compound	space group	case	functional	remark	result
zinc-blende SiGe	-	vacancy–boron defect pair (VSi–BSi), atomically ordered alloy, net magnetization 1 μB/cell (q = 0), 2 μB/cell (q = -1)	HISS + one-dimensional multiphonon theory with HSE06 coupling	the spin is unsure; from an extrapolated curve; other routes probably dominate; such values missed their lab check badly, and real capture can be far faster	direct NMP hole capture cross section, 300 K, charge state -1 2e-18 cm²
[WO2(C2H2O3)(OH)]⁻ dissolved in water	-	distorted square pyramidal, singlet, ligand bound by 1 alcohol O and 1 carboxyl O; ligand, in any protonation state: glycolate	ωB97M-V/SMD//B3LYP-D4 with no outer waters	-	HOMO energy -10.091 eV; ε_LUMO (orbital may be diffuse) 0.860 eV; ΔE_solv (continuum model) -254.1 kJ/mol; dipole moment in the center-of-mass frame 1.25 D
solution equilibrium [TiO(C2H4NO2)(OH)3(H2O)]^2- + C2H5NO2 <=> [TiO(C2H4NO2)2(OH)2]^2- + 2 H2O with water as the solvent	-	ligand, in any protonation state: glycinate	PBE0-D3(BJ)/SMD//B3LYP-D4 with 12 explicit outer waters	not checked against measurements, and ωB97M-V/SMD's mean absolute error on binding constants is 2.5 log units	log Keq at 25 °C 6.1
HfZrO4 (hafnium zirconate)	Pc	tantalum substituting for hafnium (TaHf), polar orthorhombic phase, Hf and Zr in alternate (001) planes, charge -2, spin 1/2, about C1 symmetry, nucleus: Hf with 7 O at 2.06 to 2.44 Å, 3.13 Å from the atom with the most spin	DFT-HSE06	hardly checked against measurements for such a metal; this charge is never the stable one; the isotropic part lacks core polarization	smallest-magnitude principal value of the ¹⁷⁷Hf hyperfine tensor 17.0 MHz; intermediate-magnitude principal value of the ¹⁷⁷Hf hyperfine tensor 20.1 MHz; hafnium-177 hyperfine interaction tensor eigenvalue farthest from zero 29.9 MHz